{"formula": "InGaZnO4 (amorphous)", "case": "Ga atom (bonded to 4 O; 2.83 Å from the defect) at an O vacancy holding one H (charge +1; as H on metal; the missing O was bonded to 2 Ga and 1 Zn; nearest metals Ga at 1.8 Å, Zn at 2.0 Å, Ga at 2.8 Å, In at 2.9 Å and In at 3.4 Å)", "xc": "HSE06 on r2SCAN geometries", "remark": "such values missed their lab check; a learned potential made the glass; includes a lasting rearrangement of the glass; the sign means little, as η is near 1", "C_Q (e²qQ/h) of ⁷¹Ga [MHz]": 18.7}